[ωB97M-V//r2SCAN+rVV10] NiCl2(10-14) surface, reaction NiI2* → Ni vacancy + NiI2(g) at a top Ni atom (originally bonded to 5 Cl), 1.44 nm² surface cell (remark: not checked against measurements): etch product desorption energy = 3.29 eV
[HSE06-D3(BJ)//r2SCAN+rVV10] HfF4(100) surface, reaction Hf(acac)* + 3 F* → Hf vacancy + HfF3(acac)(g) at a top Hf atom (originally bonded to 6 F), 1.52 nm² surface cell (remark: not checked against measurements): etch product desorption energy = 4.16 eV
[ωB97M-V//r2SCAN+rVV10] amorphous HfO2 film surface carrying 6.7 fluorine atoms per nm², reaction HfI4* → Hf vacancy + HfI4(g) at a top Hf atom (originally bonded to 5 F and 1 O), 1.19 nm² surface cell (remark: not checked against measurements; a state may be metastable; one patch of a glass that a learned potential made; the surface is metastable, as it has a lower form): etch product desorption energy = 4.54 eV
[rev-vdW-DF2//r2SCAN+rVV10] MgCl2(10-14) surface, reaction Mg(CF3COO)2* → Mg vacancy + Mg(CF3COO)2(g) at a top Mg atom (originally bonded to 5 Cl), 1.56 nm² surface cell (remark: not checked against measurements): etch product desorption energy = 2.78 eV
[RPBE//r2SCAN+rVV10] bare a-Al2O3 slab, reaction Al(HCOO)3* + 3 H* (on O) → Al vacancy holding 3 H + Al(HCOO)3(g) at a top Al atom (originally bonded to 3 O), 1.11 nm² surface cell (remark: not checked against measurements; one patch of a glass that a learned potential made): etch product desorption energy = 2.10 eV
[rev-vdW-DF2//r2SCAN+rVV10] β-ZrF4(100), reaction Zr(THF)* + 4 F* → Zr vacancy + ZrF4(THF)(g) at a top Zr atom (originally bonded to 6 F), 1.54 nm² cell (remark: not checked against measurements): etch product desorption energy = 3.05 eV
[rev-vdW-DF2//r2SCAN+rVV10] ScF3(100) at its fivefold site, reaction Sc(OCH3)* + 2 F* → Sc vacancy + ScF2(OCH3)(g) at a top Sc atom (originally bonded to 5 F), 1.62 nm² cell (remark: not checked against measurements; the vacancy's form may be peculiar to r2SCAN+rVV10): etch product desorption energy = 5.17 eV
[RPBE//r2SCAN+rVV10] pristine rutile TiO2(110), reaction Ti(HCOO)4* + 4 H* (on O) → Ti vacancy holding 4 H + Ti(HCOO)4(g) at a top Ti atom (originally bonded to 5 O), 1.15 nm² surface cell (remark: not checked against measurements; a state may be metastable; sensitive to the slab's thickness): etch product desorption energy = 0.73 eV
[r2SCAN+rVV10] α-AlF3(11-20), reaction Al(py)* + 3 F* → Al vacancy + AlF3(py)(g) (py = pyridine) at a top Al atom (originally bonded to 5 F), 1.39 nm² surface cell (remark: not checked against measurements): etch product desorption energy = 4.37 eV
[rev-vdW-DF2//r2SCAN+rVV10] clean Sc2O3(111) surface of the bixbyite phase, reaction Sc(acac)3* + 3 H* (on O) → Sc vacancy holding 3 H + Sc(acac)3(g) at a top Sc atom (originally bonded to 5 O), 1.67 nm² surface cell (remark: not checked against measurements; a state may be metastable; the last uptake includes an O atom's return to its site): etch product desorption energy = 2.84 eV
[rev-vdW-DF2//r2SCAN+rVV10] MnCl2(10-14) surface, reaction Mn(CO)2* + 2 Cl* → Mn vacancy + MnCl2(CO)2(g) at a top Mn atom (originally bonded to 5 Cl), 1.58 nm² surface cell (remark: not checked against measurements; a state may be metastable; another spin state is close in energy): etch product desorption energy = 1.57 eV
[ωB97M-V//r2SCAN+rVV10] YF3(010), reaction YI* + 2 F* → Y vacancy + YF2I(g) at a top Y atom (originally bonded to 8 F), 1.66 nm² cell (remark: not checked against measurements): etch product desorption energy = 6.55 eV